First-principles data

Formula; Symmetry; Case; Method; Result
PtReS4; P2/m; -; rev-vdW-DF2; ΔEf -0.3 eV/atom
Zr2AlN MAX phase; -; (0001)-plane biaxial strain: +1.6%; DFT (PBE); computed energy band gap 0.0 eV